DFT results

Crystal; Symmetry; Functional; Remark; Formation energy per atom [eV atom⁻¹]; experiment
CoSi; Pmmn; RPBE; doubtful: it includes the strain energy of another functional's geometry; -0.33; CoSi (P213): formation enthalpy -100.42 kJ/mol, or -0.52039 eV/atom
rhombohedral YSc₂InN₄; R3m; PBE; -; -1.27; -
trigonal NbW₃CN₃; P3m1; WC; doubtful: it includes the strain energy of another functional's geometry; -0.48; -
trigonal Tl₂MnCoCl₆; P3̄m1; PET-OMat-S (machine-learned potential); -; -1.09; -
cubic PtSiC; F4̄3m; LDA; -; 0.91; -
Sn2GeC5; Pmm2; PET-OMAD-S (machine-learned potential); -; 0.72; -
BaNiHfO4; I4mm; PBE; doubtful: it includes the strain energy of another functional's geometry; -2.29; -
monoclinic Ga₃AlB₂N₆; Cm; rev-vdW-DF2; -; -0.59; -